Simulation summary

At the PET-MAD-S 1.6 (machine-learned potential) level, ZnAgHf (space group P4/nmm) shows a formation energy of -0.1 eV/atom.

According to DFT-PBEsol, BeCd3STe3 (space group P3m1) has a formation energy of -0.3 eV/atom.

At the hybrid DFT (HSE06) level, Ca<sub>2</sub>N<sub>2</sub>H (space group C2/c) shows a formation energy of -0.5 eV/atom.

According to hybrid DFT (HSE06), Pd<sub>2</sub>Ta<sub>3</sub>HfSb<sub>6</sub> (space group Fmm2) has a formation energy of -0.3 eV/atom.

At the SCAN level, potassium bismuth tungstate (KBiW<sub>2</sub>O<sub>8</sub>) (space group I-4) (remark: doubtful: it includes the strain energy of another functional's geometry) shows a formation energy of -2.1 eV/atom.

According to rev-vdW-DF2, PtRh<sub>2</sub>YB (space group P4/mmm) has a formation energy of -0.8 eV/atom.

At the PET-OMAD-S (machine-learned potential) level, GaBP<sub>2</sub> (space group P3m1) shows a formation energy of -0.2 eV/atom.

According to AM05, MgZnGe (space group F-43m) has a formation energy of 0.0 eV/atom.